Simulation summary

Within RPBE//rev-vdW-DF2, CH2CCHC adsorbed on Ru(10-15) (remark: the same calculation in rev-vdW-DF2 missed its lab check) is found to have a formation energy referenced to gas-phase CH4 and H2 of 4.43 eV.